monoclinic P21/c HfO2 with 6.25% cation-site Al doping and 1.56% of O sites vacant for charge compensation (lattice-matched to the polar phase's (001) plane under +3% biaxial strain, own minimum-energy orientation, cation disorder from a single Hf30Al2O63 SQS) was studied in r2SCAN (remark: not checked against measurements), where its average low-frequency dielectric constant at constant strain equals 17.8, its low-frequency clamped dielectric constant normal to the film, long and twofold axes in-plane equals 19.4, its orientationally averaged ε_∞ equals 4.42, its lowest principal static κ at fixed strain equals 15.3, its middle principal static relative permittivity at fixed strain equals 18.1 and its highest principal static relative permittivity at constant strain equals 19.9.
polar orthorhombic (Pca21) Hf0.5Zr0.5O2 with Nb on 12.5% of the cation sites and compensating vacancies on 3.12% of the cation sites (stress-free, one quasi-random Zr14Hf13Nb4O64 cell) was studied in HSE06, where its average low-frequency dielectric constant at constant strain equals 25.6, its κ along the long axis a (static, fixed strain) equals 21.7, its static dielectric tensor component ε_22 at constant strain equals 26.1 and its ε_c at fixed strain (static, polar axis) equals 28.9.